Computed values

Formula  Functional  Spacing [Å]
Pb(111)/Ti-terminated CaTiO3(010)  r2SCAN+rVV10  2.69
TiAl(101) on Sb2O3(100) (valentinite structure)  r2SCAN+rVV10  2.13
TiN(001)/Li-terminated LiAlO2(101)  r2SCAN+rVV10  1.91
Ru(0001)/KCl(001)  r2SCAN+rVV10  2.67
Pb(001)/AlF3(01−12)  r2SCAN+rVV10  2.05
Cd(0001)/CaO(110)  r2SCAN+rVV10  2.65
Y(0001) on BaF2(110) (fluorite structure)  r2SCAN+rVV10  2.33
In(101)/Zr-terminated SrZrO3(101)  r2SCAN+rVV10  2.43
In(101) on Al-ended LiAlO2(101) (γ-LiAlO2 structure)  r2SCAN+rVV10  1.96
Rh(001)/ZnAl2O4(001)  r2SCAN+rVV10  1.67
Ag(001)/TeO2(101)  r2SCAN+rVV10  2.31
Ni(111)/B-terminated Mo2B(001)  r2SCAN+rVV10  1.43